{"compound": "monoclinic YAgSe2", "space_group": "C2/m", "system": "(100) plane strained biaxially by -1.5%", "method": "r2SCAN meta-GGA", "computed minimum direct band gap [eV]": 1.993}